DFT results

formula & space group & theory & calculated E$_g$,dir − E$_g$ (G0W0, no excitonic effects) [eV] \\
\hline
NaCaAsO4 & Pnma & G₀W₀@r²SCAN & 0.00 \\
Cs2 H6 Mg1 Sr1 & Fm$\bar{3}$m & G₀W₀@r²SCAN & 0.34 \\